DFT results

Task: estimate the LAK on r2SCAN geometries result for an O atom (bonded to 3 In and 1 Ga; 2.52 Å from the defect) at an O vacancy holding one H (charge -1; as H on metal; the missing O was bonded to 1 In and 2 Ga; nearest metals Ga at 2.0 Å, In at 2.1 Å, Ga at 2.2 Å, Ga at 2.6 Å and Ga at 3.4 Å) in amorphous phase of In-Ga-Zn-O with 2:3:1 cation stoichiometry (remark: such values missed their lab check; a learned potential made the glass; it may ionize in a larger cell; metals trap two of the electrons, and in HSE06 such forms are almost never as stable as charge +1; the sign means little, as η is near 1).
Answer: ¹⁷O quadrupole coupling C_Q (eQV_zz/h) 2.95 MHz

Q: What does HSE06 on r2SCAN geometries give for an O atom (bonded to 2 In and 2 Zn; 3.37 Å from the defect) at an O vacancy holding one H (charge +1; as H on metal; the missing O was bonded to 2 In, 1 Ga and 1 Zn; nearest metals Ga at 1.9 Å, Zn at 2.5 Å, In at 2.7 Å, In at 3.1 Å and In at 3.6 Å) in amorphous phase of In-Ga-Zn-O with 3:2:1 cation stoichiometry (remark: such values missed their lab check; a learned potential made the glass)?
A: The ¹⁷O quadrupole coupling C_Q (eQV_zz/h) is 2.00 MHz.